Calculated properties

WCr4Ga (F-43m), Pb substituting for Ga, 1 in 4 / r²SCAN / density of states within about 0.4 eV of the Fermi level 0.715 states/eV per atom
NbVNi (Amm2), Zr substituting for V (site 1 of 3), 1 in 12 / BEEF-vdW / density of states within about 0.4 eV of the Fermi level 1.184 states/eV per atom
TiNi9Zn2 (P4/mmm), neutral Zn vacancy, 48-atom cell / r²SCAN / density of states within about 0.4 eV of the Fermi level 0.770 states/eV per atom / spin polarisation near the Fermi level -54.51 % / largest spin moment on one atom 0.605 μB
hexagonal BaFeO3 / WC / density of states within about 0.4 eV of the Fermi level 0.223 states/eV per atom / spin polarisation near the Fermi level -83.59 % / largest spin moment on one atom 3.542 μB
cubic Mg1 S1 Sc3 (No. 221) / PBEsol / density of states within about 0.4 eV of the Fermi level 0.871 states/eV per atom / shear modulus (Hill average) 49.15 GPa / Young's modulus (Hill average) 120.5 GPa / elastic constant C11 176.1 GPa / elastic constant C12 21.59 GPa / elastic constant C44 36.02 GPa
ScCo2C (P6222), neutral Co vacancy, 36-atom cell / LDA / density of states within about 0.4 eV of the Fermi level 0.801 states/eV per atom
MgTaIr2 (P4/mmm), neutral Ta-on-Mg antisite, 32-atom cell / v2-sregTM / density of states within about 0.4 eV of the Fermi level 0.573 states/eV per atom
tetragonal Al6 Sc1 Ti1 (No. 123), neutral Al-on-Sc antisite (Al_Sc), 32-atom supercell / optB86b-vdW / density of states within about 0.4 eV of the Fermi level 0.439 states/eV per atom
hexagonal Ge1 Nb1 Pd1 (No. 189), neutral Nb vacancy defect (Vac_Nb), 27-atom supercell / r²SCAN / density of states within about 0.4 eV of the Fermi level 0.598 states/eV per atom
Cu3Au-type Ni3Sn, Ge on the Ni site (Ge_Ni), 1 of 24 replaced / r²SCAN+rVV10 / density of states within about 0.4 eV of the Fermi level 0.563 states/eV per atom
cubic Cu3 Eu1 Mn4 O12 (No. 204), Fe on the Mn site (Fe_Mn), 1 of 8 replaced / PBEsol (remark: not the ground state) / density of states within about 0.4 eV of the Fermi level 0.621 states/eV per atom / spin polarisation near the Fermi level 47.09 % / net spin moment of the cell 29.56 μB / largest spin moment on one atom 6.243 μB
rhombohedral As1 Sc2 Sn1 (No. 166) / HISS / density of states within about 0.4 eV of the Fermi level 0.275 states/eV per atom
hexagonal Ge1 La2 Ni2 Si1 (No. 187) / HSE06 / density of states within about 0.4 eV of the Fermi level 0.626 states/eV per atom
Cr3Si-type Nb3Pt, Cr on the Pt site (Cr_Pt), 1 of 8 replaced / LDA / density of states within about 0.4 eV of the Fermi level 1.010 states/eV per atom
L12 Pt3Ag, Sc on the Pt site (Sc_Pt), 1 of 24 replaced / HSE06 / density of states within about 0.4 eV of the Fermi level 0.559 states/eV per atom
trigonal Mo3 S6 Se2 Sn1 (No. 156), P on the S site (P_S) (site 2 of 6), 1 of 18 replaced / r²SCAN / density of states within about 0.4 eV of the Fermi level 0.113 states/eV per atom
Y6PdIn2 (P-62m), Lu substituting for Y (14-fold site), 1 in 18 / LDA / density of states within about 0.4 eV of the Fermi level 1.423 states/eV per atom
monoclinic Ag6 Al1 Mg5 (No. 12) / HISS / density of states within about 0.4 eV of the Fermi level 0.225 states/eV per atom
monoclinic Ga1 Ir2 (No. 10), neutral Ga vacancy defect (Vac_Ga), 24-atom supercell / SOGGA / density of states within about 0.4 eV of the Fermi level 0.743 states/eV per atom
La3BiO (R-3m), H substituting for O, 1 in 9 / HSE06 / density of states within about 0.4 eV of the Fermi level 0.829 states/eV per atom
monoclinic Ag2 Al3 Ca2 (No. 12), Zn on the Ag site (Zn_Ag), 1 of 12 replaced / MS1 / density of states within about 0.4 eV of the Fermi level 0.449 states/eV per atom
Ni2CuIn2 (P-3m1) / PBEsol / density of states within about 0.4 eV of the Fermi level 0.590 states/eV per atom
D019 Fe3Ge (P63/mmc), Co substituting for Ge, 1 in 6 / BEEF-vdW / density of states within about 0.4 eV of the Fermi level 0.994 states/eV per atom / spin polarisation near the Fermi level -15.32 % / net spin moment of the cell 38.76 μB / largest spin moment on one atom 2.125 μB
orthorhombic Cu1 Si1 Y1 (No. 47), neutral Y vacancy defect (Vac_Y) (next to 4 Cu and 8 Si), 24-atom supercell / r²SCAN / density of states within about 0.4 eV of the Fermi level 0.477 states/eV per atom
orthorhombic Ca1 Cu1 Ge2 Si1 Sr1 (No. 69), neutral Sr vacancy defect (Vac_Sr), 24-atom supercell / r²SCAN / density of states within about 0.4 eV of the Fermi level 0.297 states/eV per atom
rhombohedral C5 Hf4 V1 (No. 166), neutral vanadium-on-Hf antisite (site 2 of 2), 30-atom supercell / MS-PBEl / density of states within about 0.4 eV of the Fermi level 0.271 states/eV per atom
tetragonal Cr2 In1 S4 (No. 141), Sn on the Cr site (Sn_Cr), 1 of 8 replaced / PBEsol / density of states within about 0.4 eV of the Fermi level 0.404 states/eV per atom / spin polarisation near the Fermi level 4.30 % / net spin moment of the cell 20.17 μB / largest spin moment on one atom 2.864 μB
orthorhombic Ir1 O4 Ru1 (No. 65) / optB86b-vdW / density of states within about 0.4 eV of the Fermi level 0.510 states/eV per atom
Ta3Nb3As2P4 (Imm2), neutral P vacancy (site 1 of 4), 48-atom cell / HSEsol / density of states within about 0.4 eV of the Fermi level 0.196 states/eV per atom
rhombohedral Sb3 Sn1 Te4 Y8 (No. 166) / HISS / density of states within about 0.4 eV of the Fermi level 0.279 states/eV per atom
trigonal Mo2 S3 Te5 V2 (No. 156) / r²SCAN+rVV10 / density of states within about 0.4 eV of the Fermi level 0.228 states/eV per atom / spin polarisation near the Fermi level 2.84 % / largest spin moment on one atom 1.110 μB
Ba3Au3In6SiGe2 (Fmm2) / PBEsol / density of states within about 0.4 eV of the Fermi level 0.361 states/eV per atom / energy of mixing from BaAuIn2Ge and BaAuIn2Si in the I4mm structure 0.157 meV/atom